{"compound": "tetragonal ordered InSb0.5P0.5", "space_group": "I-42d", "method": "r2SCAN+rVV10", "net magnetic moment [μB per atom]": 0.00}
{"compound": "triclinic CsGe2Br5", "space_group": "P1", "method": "r2SCAN+rVV10", "net magnetic moment [μB per atom]": 0.00}
{"compound": "monoclinic SrPt3Ga6", "space_group": "P2_1/m", "method": "r²SCAN", "net magnetic moment [μB per atom]": 0.00}
{"compound": "L12 Ni3Sn", "method": "GGA-PBEsol", "net magnetic moment [μB per atom]": 0.00}
{"compound": "monoclinic V3(O2)F13", "space_group": "P2_1/m", "method": "r2SCAN+U+rVV10", "net magnetic moment [μB per atom]": 0.00}
{"compound": "tetragonal Be3Hf2O7", "space_group": "P-42_1m", "method": "r²SCAN", "net magnetic moment [μB per atom]": 0.00}
{"compound": "tetragonal ZnGa3", "space_group": "P4_2/mnm", "method": "r²SCAN", "net magnetic moment [μB per atom]": 0.00}
{"compound": "tetragonal ScAlTeO6", "space_group": "P4_2nm", "method": "HSEsol", "net magnetic moment [μB per atom]": 0.00}
{"compound": "rhombohedral NaMo3N4", "space_group": "R3m", "method": "GGA-PBEsol", "net magnetic moment [μB per atom]": 0.00}
{"compound": "PbF2", "space_group": "Fm-3m", "method": "r²SCAN", "net magnetic moment [μB per atom]": 0.00}
{"compound": "rhombohedral Mg2Sc3N4", "space_group": "R-3m", "method": "r²SCAN", "net magnetic moment [μB per atom]": 0.00}
{"compound": "orthorhombic Cu2GeSe3 (copper germanium selenide)", "space_group": "Pnma", "method": "HSE06", "net magnetic moment [μB per atom]": 0.00}
{"compound": "monoclinic Hg2CdZnSeS3", "space_group": "Cm", "method": "r2SCAN+rVV10", "net magnetic moment [μB per atom]": 0.00}
{"compound": "hexagonal La2Si3O9", "space_group": "P6_3/m", "method": "r2SCAN0", "net magnetic moment [μB per atom]": 0.00}
{"compound": "BaPtF4", "space_group": "I4/mcm", "method": "r2SCAN+rVV10", "net magnetic moment [μB per atom]": 0.00}
{"compound": "trigonal CaP3NOF18", "space_group": "P3", "method": "r2SCAN+rVV10", "net magnetic moment [μB per atom]": 0.00}
{"compound": "orthorhombic Cd3Ga2As2Se2S", "space_group": "Pmn2_1", "method": "r²SCAN", "net magnetic moment [μB per atom]": 0.00}
{"compound": "hexagonal MgNb2N3", "space_group": "P6_3/mmc", "method": "r²SCAN", "remark": "the magnetic order is undecided", "net magnetic moment [μB per atom]": 0.09}
{"compound": "hexagonal Ho3Tm", "space_group": "P-6m2", "method": "r²SCAN", "remark": "4f moments left out", "net magnetic moment [μB per atom]": 0.00}
{"compound": "Ti2WC3", "space_group": "P-3m1", "method": "r²SCAN", "net magnetic moment [μB per atom]": 0.00}
{"compound": "scheelite-type zirconium silicate", "method": "r²SCAN", "net magnetic moment [μB per atom]": 0.00}
{"compound": "monoclinic Sc2Ti5O13", "space_group": "C2/c", "method": "r²SCAN", "net magnetic moment [μB per atom]": 0.00}
{"compound": "tetragonal Al2GeTe", "space_group": "I-42d", "method": "HSE06", "net magnetic moment [μB per atom]": 0.00}
{"compound": "cubic Ni12Cu8Al3B6", "space_group": "Fm-3m", "method": "r²SCAN", "net magnetic moment [μB per atom]": 0.00}